Calculated properties

DFT-HSE06 run on BaGeP2 (space group I-42d), neutral missing germanium atom (v_{Ge}), 32-atom cell, μi = μi(pure element) (remark: doubtful: it includes the strain energy of another functional's geometry) finished: defect formation energy = 3.66 eV
MS-PBEl run on K2LiSb (space group Cmcm), neutral lithium self-interstitial (Li_{i}), 32-atom cell, μi = μi(pure element) (remark: doubtful: it includes the strain energy of another functional's geometry) finished: defect formation energy = 1.03 eV
DFT (LDA) run on Zr2PdSi2 (space group Immm), neutral missing silicon atom (v_{Si}), 35-atom cell, μi = μi(pure element) (remark: doubtful: it includes the strain energy of another functional's geometry) finished: defect formation energy = 3.29 eV
r²SCAN+D3(BJ)-ATM run on CsRbCdHgSb2 (space group P3m1), neutral missing cadmium atom (v_{Cd}), 24-atom cell, μi = μi(pure element) (remark: doubtful: it includes the strain energy of another functional's geometry) finished: defect formation energy = 1.73 eV
optB88-vdW run on TaNb4VC3 (space group P3m1), neutral tantalum self-interstitial (Ta_{i}), 36-atom cell, μi = μi(pure element) (remark: doubtful: it includes the strain energy of another functional's geometry) finished: defect formation energy = 7.57 eV
DFT (LDA) run on Pb2SeTe (space group Pmmn), neutral tellurium antisite on the selenium site (Te_{Se}), 32-atom cell, μi = μi(pure element) (remark: doubtful: it includes the strain energy of another functional's geometry) finished: defect formation energy = 0.30 eV
r²SCAN+SOC run on NaBaHgBi (space group F-43m), neutral barium self-interstitial (Ba_{i}), 32-atom cell, μi = μi(pure element) (remark: doubtful: it includes the strain energy of another functional's geometry) finished: defect formation energy = 0.96 eV
DFT-HSE06 run on caesium tetrachloroaluminate (space group Pnma), neutral missing chlorine atom (v_{Cl}) (site 1 of 3), 24-atom cell, μi = μi(pure element) finished: defect formation energy = 3.98 eV
PET-OMAD-S (machine-learned potential) run on Ga3Al5As8 (space group Cm), neutral arsenic antisite on the gallium site (As_{Ga}) (site 2 of 2), 64-atom cell, μi = μi(pure element) finished: defect formation energy = 1.77 eV
PET-OMat-S (machine-learned potential) run on MgZrPdZn (space group F-43m), neutral zirconium antisite on the magnesium site (Zr_{Mg}), 32-atom cell, μi = μi(pure element) finished: defect formation energy = 0.71 eV
DFT-PBEsol run on Pt7Ge (space group Fm-3m), neutral missing germanium atom (v_{Ge}), 32-atom supercell, Pt-rich conditions finished: defect formation energy = 0.45 eV
r²SCAN+rVV10 run on Y2Ni3ZnGa4 (space group P-4m2), neutral Ni-on-Y antisite, 30-atom cell, from the pure elements (remark: doubtful: it includes the strain energy of another functional's geometry) finished: defect formation energy = 4.20 eV